First-principles data

[MACE-MPA-0+D3(BJ) (machine-learned potential)] C₁₆H₁₂N₈S₂ (space group P1̄): heat of formation = -0.03 eV per atom
[PBEsol] Ag4 Au1 Sc5 (space group P4/mmm): compression modulus = 96 GPa
[mBEEF] C1 S2 (space group P4₂/mnm), +2.25% biaxial strain parallel to (001), zero out-of-plane strain (remark: doubtful): harmonic average of the effective mass of holes over crystal directions = 1.440 mₑ
[HSE06] Au2 Mg1 Y1 (space group P4/mmm): v_L (polycrystal) = 3.431 km s⁻¹, transverse wave speed c_T in a polycrystalline solid = 1.738 km s⁻¹, Debye temperature from elastic constants = 211.6 K
[HSE06] Au1 Ni1 Pd4 Sn4 (space group Pm): cell volume per atom = 18.6 A^3/atom
[PET-OMat-S (machine-learned potential)] Al3 Fe2 Pt1 (space group P4/mmm): G_H = 89.07 GPa, Hill-averaged Young's modulus = 228.5 GPa, elastic constant C11 = 241.8 GPa, elastic constant C12 = 151.3 GPa, elastic constant C13 = 123.8 GPa, elastic constant C33 = 295.9 GPa
[r2SCAN] Hf12 S1 Te3 (space group P1), under biaxial strain of +3.6% in the (001) plane: DOS within ~0.4 eV of E_F = 0.623 states/eV per atom, average in-plane stress (tensile positive) = 7.009 GPa
[MS-PBEl] Cu1 Ni5 (space group P6̄m2): magnetization M = 0.60 μ_B/atom
[PBEsol] Sn4SSe2Te (space group R3m), on the lattice of Ge4SSe2Te (remark: doubtful: it relaxed to a cell whose proportions differ from the given one's by over 8%): DOS within ~0.2 eV of E_F = 0.107 states/eV per atom
[r2SCAN+D3(BJ)] Bi1 S3 Sb3 (space group R3̄m), under biaxial strain of +1% in the (0001) plane: perpendicular strain ε_⊥ along the (0001) normal = -1.527 %
[PBEsol] Eu1 O6 Sr1 Ti2 (space group I4̄2m), P = 4 GPa: DOS within ~0.2 eV of E_F = 1.039 states/eV per atom, spin polarization near the Fermi level = 86.67 %, maximum local spin moment = 6.424 Bohr magnetons
[r2SCAN+D3(BJ)] Cd2Sn2SiO8 (space group C2/m) (remark: doubtful: it includes the strain energy of another functional's geometry): heat of formation = -1.75 eV per atom
[r2SCAN+rVV10] C4 N5 Se3 (space group P1̄), under biaxial strain of -1% in the (001) plane: cell volume per atom = 14.2 A^3/atom
[MACE-MPA-0 (machine-learned potential)] In2 Pd3 (space group P3̄m1) (remark: without LO-TO splitting): highest phonon wavenumber at q = 0 (without LO–TO splitting) = 165 cm⁻¹
[PBEsol+D3(BJ)] H2 La2 S1 Te1 (space group P3̄m1), uniaxially strained by +1% along [11̄00]: electron band mass = 0.35 mₑ
[SevenNet-0 (machine-learned potential)] Ti3Ni4Ge2Si2 (space group Immm), -1% biaxial strain in the (001) plane: strain energy = 2.205 meV atom⁻¹, average in-plane stress (tensile positive) = -2.689 GPa
[mBEEF] Ti2FeGa (space group F-43m), on the lattice of Mn2FeGa (remark: doubtful): magnetization M = 0.25 μ_B/atom
[PBEsol] KO3Br (space group P21/m) (remark: without LO-TO splitting): highest phonon wavenumber at q = 0 (without LO–TO splitting) = 795 cm⁻¹
[HSE06] beta-Zn₂V₂O₇, [010], [100] shear strain component = +3.6%: mean NN distance = 1.746 Å, shortest O nearest-neighbour distance = 1.657 Å, maximum first-shell O–neighbour separation r_max = 1.740 Å
[HSE06] Br3 I3 K2 S1 (space group Fmm2), +2.4% biaxial strain parallel to (001), zero out-of-plane strain: calculated E_g^dir = 1.953 eV
[MACE-MPA-0 (machine-learned potential)] Cu2 In5 P4 S4 Sc1 (space group I4̄2m) (remark: without LO-TO splitting): highest phonon wavenumber at q = 0 (without LO–TO splitting) = 307 cm⁻¹
[PET-MAD-S 1.6 (machine-learned potential)] Al1 As3 B1 In1 (space group P3m1), ordered, space group P3m1, 50% unlike pairs: compression modulus = 73 GPa
[HSE06] Cd1 Li2 Si1 Te4 (space group I4̄2m), uniaxially strained by -0.75% along [001]: calculated E_g^dir = 2.105 eV, strain energy = 0.130 meV atom⁻¹, uniaxial stress (tension positive) = -0.174 GPa
[HSE06] Rb2Li2ZrS4 (space group C222): electron band mass = 1.16 mₑ